formula  case  theory  remark  core-level V 2p binding-energy shift (relative to vanadium (V, which isn't a vacancy) on Si's site at charge +1) [eV]  initial-state part of the V 2p shift (relative to vanadium (V, which isn't a vacancy) on Si's site at charge +1) [eV]  final-state (screening) part of the V 2p shift (relative to vanadium (V, which isn't a vacancy) on Si's site at charge +1) [eV]
4H-silicon carbide  vanadium dopant on a Si site adjacent to an Al dopant on a Si site, 4H polytype, charge 0, on the Si site with 4 C at 1.89 to 1.90 Å and the Si site with 4 C at 1.88 to 1.89 Å, atom: V with 4 C at 1.88 to 1.94 Å, part of the defect  r²SCAN ΔSCF  such values missed their lab check, which had only other elements  -0.47  -0.46  -0.01